DFT results

crystal & symmetry & method & result \\
\hline
Tl$_3$Sc$_3$PaS$_8$ & No. 166 & r²SCAN+rVV10 & Tl 6s PDOS per atom integrated over occupied states 1.9; VBM-referenced center of mass of the occupied Tl 6s partial DOS -5.71 eV; Tl 6p PDOS per atom integrated over occupied states 0.9; Sc 3d PDOS per atom integrated over occupied states 1.6; Pa 6d PDOS per atom integrated over occupied states 2.5; Pa 5f PDOS per atom integrated over occupied states 1.8 \\
Ti$_2$NbMo & No. 12 & r²SCAN & Ti 3d PDOS per atom integrated over occupied states 2.8; titanium 3d band centre (filled states only, Fermi level at zero) -1.20 eV; Nb 4d PDOS per atom integrated over occupied states 4.4; niobium 4d band centre (filled states only, Fermi level at zero) -1.84 eV; Mo 4d PDOS per atom integrated over occupied states 5.4; molybdenum 4d band centre (filled states only, Fermi level at zero) -1.95 eV \\